When Zr5N4 (space group #164) is calculated with r2SCAN meta-GGA, the density is 7.02 g/cm³, the energy above competing phases is 19 meV/atom, the cohesive energy is 7.03 eV/atom and the states at Fermi level is 0.46 per eV per atom.
When MgRh2Te4 (space group #12) (spin polarisation off) is calculated with r²SCAN+rVV10, the density is 7.00 g/cm³, the cohesive energy is 3.78 eV/atom and the states at Fermi level is 0.525 per eV per atom.
We ran r2SCAN meta-GGA on Ti3TaC4 (space group Pm-3m) and found that its density is 7.44 g/cm³, its energy above competing phases is 0 meV/atom, its cohesive energy is 7.51 eV/atom and its states at Fermi level is 0.21 per eV per atom.
We ran r²SCAN+U on LiMg6NiO8 (space group I4/mmm) and found that its density is 3.88 g/cm³.